At the PBEsol ΔSCF on r2SCAN geometries level, a Te-on-As substitution paired with an Al vacancy defect in zincblende AlAs (#216) (charge -2, atom: Te with 3 Al at 2.63 Å, part of the defect) (remark: such values missed their lab check, which had only other elements; one k-point can split like atoms by about 0.3 eV) shows a Te 3d core-level shift with respect to Te_As in the +1 charge state of -1.44 eV.
According to rev-vdW-DF2, the band of the Hf-O stretch of OH bonded to two Hf (mixed with the bend of OH bonded to two Hf; the higher in wavenumber of 2 such; one mode per cell) at the reacting site before the step O-H* + O-Hf(OH)3* → (O)2Hf(OH)2* + H2O (earlier: HfCl4 binds at O-H and loses Cl as HCl, then H2O replaces the grafted group's Cl with OH, releasing HCl (three times)) on HfO2(-111) (monoclinic, hydroxylated, terminal OH 2.3/nm², bridging OH 2.3/nm²) (cell area 1.3 nm²) has a mean length of the bonds involved in the stretch of 2.089 Å.
At the r2SCAN+rVV10//rev-vdW-DF2 level, CH3CH2I adsorbed on Ir(111) precovered with 1.9 (MeCp) per nm² (1.61 nm² cell) (remark: the same calculation in rev-vdW-DF2 missed its lab check on clean surfaces) shows a chemisorption or physisorption energy (negative if bound) of -1.15 eV.
According to r2SCAN-D4//ωB97X-D3(BJ), the gas-phase protolysis Ti(CH3O)2Br2 + CH3OH → Ti(CH3O)3Br + HBr (remark: the same calculation in ωB97M-V missed its lab check on transition metals' reaction enthalpies) has an enthalpy change from reactants to products at 298 K of 14.3 kJ/mol.
According to r²SCAN, an O atom (bonded to 1 In, 1 Ga and 2 Zn; 2.59 Å from the defect) at interstitial H (charge +1; as a hydroxyl; nearest metals Zn at 2.2 Å, In at 2.4 Å, In at 2.6 Å, Ga at 2.6 Å and In at 2.9 Å) in amorphous multicomponent oxide with In, Ga and Zn cations in a mole ratio of 3:1:1 (remark: not checked against measurements; a learned potential made the glass; without the cell's charged background, about 0.2 eV higher per unit of positive charge; with the core hole its sign may differ) has an O 1s binding energy shift in the initial-state approximation, relative to the O mean in the pristine film of 0.31 eV and an initial-state ΔBE(O 1s) vs. the same atom without the defect of 0.25 eV.
According to r2SCAN ΔSCF, an O atom (bonded to 3 Hf at 2.11 to 2.25 Å and 1 Ta at 2.23 Å; 3.8 Å from the defect's centre; 2.2 Å into the monoclinic HfO2(001) from the electrode's outer plane) at an O vacancy (2.1 Å into the monoclinic HfO2(001) from the electrode's outer plane) in a stack of monoclinic HfO2(001) film with TaC(001) top and bottom electrodes (remark: atoms' shifts narrowly missed their lab check; one small model of the interface; the stack has a lower, rebuilt form; atoms move off their sites; the shift's zero is unsure by a few tenths of an eV) has an O 1s XPS chemical shift relative to the average binding energy 3–5.5 Å from the metal electrode in defect-free monoclinic HfO2(001) of -0.38 eV.
According to LAK on r2SCAN geometries, the 96 O atoms in non-crystalline Ga-Zn oxide of metal composition Ga:Zn = 2:1 (melt-quench model no. 3, without defects) (remark: such values missed their lab check; a learned potential made the glass) has an avg. ¹⁷O QCC magnitude (C_Q, all sites) of 4.39 MHz, a site-averaged magnitude of the ¹⁷O NMR quadrupolar coupling C_Q (73 sites with 3 metal atoms in the first coordination shell) of 4.77 MHz and a site-averaged magnitude of the ¹⁷O NMR quadrupolar coupling C_Q (21 sites with 4 metal atoms in the first coordination shell) of 2.94 MHz.
At the HSE06-D3(BJ) on r2SCAN+rVV10 geometries level, a bilayer of GaSe-type Ga2SSe (Se-Ga-Ga-S from the bottom) on GaSe-type Ga2SSe (S-Ga-Ga-Se from the bottom) midway between AbbA BccB and AbbA CaaC stacking (site order: bottom to top, uppercase = anion) (remark: not checked against measurements; sensitive to the layer spacing, which this method didn't relax) shows an energy difference ΔE from the AbbA BccB stacking order of 18.34 meV per unit cell.
At the rev-vdW-DF2 level, ring adsorbate cyclo[CH(SiCl3)CHCHCHCH] on MoSi2(110), tetragonal, Mo/Si-terminated (remark: this method missed its lab check on binding energies; some starts fell apart, so it may be short-lived) shows a free energy of adsorption with harmonic vibrational contributions at 200 °C and 10 Pa of -0.30 eV, a free energy of adsorption with harmonic vibrational contributions at 300 °C and 10 Pa of 0.01 eV and a free energy of adsorption with harmonic vibrational contributions at 400 °C and 10 Pa of 0.32 eV.
At the r2SCAN ΔSCF level, a Be-on-Si substitution paired with H at an interstitial site in 4H-SiC (4H polytype, charge -1, on the Si site with 4 C at 1.89 to 1.90 Å, atom: C with 1 Be at 1.79 Å and 3 Si at 1.85 Å, 1.8 Å from the defect) (remark: such values missed their lab check) shows a C 1s XPS chemical shift vs. the equivalent site in the defect-free crystal of -1.15 eV, a ΔE_B(C 1s) relative to the perfect-crystal C site average of -1.13 eV, a C 1s BE shift due to initial-state effects, relative to the same lattice site in the pristine bulk of -1.18 eV and a final-state contribution to the C 1s core-level shift relative to the same site in the perfect crystal of 0.03 eV.
According to PBE0-D3(BJ), the gas-phase reaction GaMe2(NiPr2) → GaHMe2 + iPrN=CMe2 (remark: not checked against measurements) has a single-step entropy of activation, ΔS‡, at 298 K and 1 bar of -5 J/(mol K).
According to transition-state theory with Eckart tunneling on ωB97M-V//ωB97X-D3(BJ), Mo(CH3O)Cl3 + CH3OH → Mo(CH3O)2Cl2 + HCl (gas-phase protonolysis) (remark: this method missed its lab check on rates; overstated, as the saddle lies below the reactants) has a log₁₀ reaction probability per collision (100 °C, high-pressure limit) of -3.8, a log₁₀ reaction probability per collision (200 °C, high-pressure limit) of -4.2, a log₁₀ reaction probability per collision (300 °C, high-pressure limit) of -4.4 and a log₁₀ reaction probability per collision (400 °C, high-pressure limit) of -4.5.
According to PBEsol on HSE06 geometries, a Si dangling bond (backed by two Si and one O) with B in place of the Si (charge 0; 1.0 Å into the Si from the Si/SiO2 interface at the channel's upper face; nearest its centre are B at 0.0 Å, O at 1.4 Å and Si at 2.1 Å) in a stack of HfO2/SiO2/Si(001) (remark: atoms' shifts narrowly missed their lab check; one small model of the interface) has a defect-induced O 1s core-level binding-energy shift without final-state effects, for an individual atom 1.4 Å from the defect centre of 0.47 eV, an average initial-state Si 2p BE shift due to the defect for 2 atoms 2.1 Å from its center of 0.00 eV, a defect-induced Si 2p core-level binding-energy shift without final-state effects, for an individual atom 2.8 Å from the defect centre of 0.14 eV, a defect-induced Si 2p core-level binding-energy shift without final-state effects, for an individual atom 3.1 Å from the defect centre of 0.03 eV, a defect-induced Si 2p core-level binding-energy shift without final-state effects, for an individual atom 3.2 Å from the defect centre of 0.04 eV and a defect-induced O 1s core-level binding-energy shift without final-state effects, for an individual atom 3.4 Å from the defect centre of 0.00 eV.
At the r2SCAN molecular dynamics level, the recoil ejection of Cl from the surface of initially bare Al(111), then modified (added Cl: 1.2 per nm²) (kick along the outward normal to the Cl atom, which has 1 Cl-Al bond to the surface and is outermost, 0.83 nm² cell at 0 K, one trajectory after a recoil of 4.799 eV) (remark: the fragment may still share charge with the slab where its flight was stopped) shows a sphere-integrated magnetic moment on the Cl after 104.15 fs of 0.35 Bohr magnetons.
According to r²SCAN, a B-on-Mg substitution in rocksalt MgO (charge 0, C3v symmetry, local vibrational mode: the highest of 2) (remark: its lab check passed, but had no case like this) has a vibrational frequency in the harmonic approximation of 770 cm⁻¹ and an ω_harm (defect B: ¹¹B → ¹⁰B) of 796 cm⁻¹.
According to r2SCAN+rVV10, polar o-Hf0.25Zr0.75O2 with 6.25% of the cations replaced by Ga and 1.56% of the O sites left vacant as compensation (no applied stress, one SQS realization with cell contents Zr23Hf7Ga2O63) has a tr(ε^S)/3 (static, relative) of 26.7, an ε_11^S (static, a = long axis) of 20.7, a static dielectric constant along b at fixed strain of 26.7 and a low-frequency dielectric constant along [001], the polar axis, at constant strain of 32.6.